χ-phase Hf5Re24: calculated and measured properties

Band gap. Calculations give 0.00 eV with r²SCAN. Experiment gives 0 eV (α-Mn type (χ phase), a metal, no gap).